Task: estimate the r²SCAN+rVV10 result for ordered YAl1.5Ga0.5N3 in P1 (remark: doubtful: it includes the strain energy of another functional's geometry).
Answer: energy of mixing from YAl2N3 and YGa2N3 in the Cmc21 structure 0.899 meV/atom